DFT results

Crystal & System & Theory & Remark & Electric quadrupole coupling constant C_Q of the O-17 nucleus [MHz] & EFG asymmetry parameter η \\
\hline
amorphous InGaZnO_x (In/Ga/Zn molar ratio 1/2/1) & O atom (bonded to 2 Ga and 1 Zn; 3.45 Å from the defect) at an O vacancy holding two H (charge 0; as two H on metals; the missing O was bonded to 2 Ga and 1 Zn; nearest metals Ga at 1.7 Å, Zn at 2.6 Å, Ga at 2.6 Å, Ga at 3.1 Å and Ga at 3.1 Å) & DFT-r2SCAN & such values missed their lab check; a learned potential made the glass; includes a lasting rearrangement of the glass & 5.62 & 0.56 \\